Simulation summary

[revTPSS] GaBAs2 in R3m, No. 160: calculated electronic band gap = 0.27 eV
[B3LYP] ScGaN2 in P3m1, No. 156, +3.6% shear strain between [11-20] and [0001]: calculated electronic band gap = 4.03 eV